Calculated properties

Task: estimate the HSE06-D3(BJ)//r2SCAN+rVV10 result for the reaction O-H* + HfCl4 → O-HfCl3* + HCl at a full inhibitor layer of 1-hexyne (bound by BuCCH + OH* → C6H9* + H2O; 5.0 per nm²), less one molecule per cell, on amorphous HfO$_2$ with 6.7×10¹⁴ OH/cm² (1.19 nm² surface unit cell) (remark: not checked against measurements; from a constrained structure, not a true saddle; one patch of a glass that a learned potential made; the true top may be higher).
Answer: apparent activation energy relative to the separated reactants -0.50 eV, E$_a$ from the adsorbed state 0.20 eV and change in transition-state energy due to the inhibitor (inhibited − uninhibited, most favorable site on each) 1.27 eV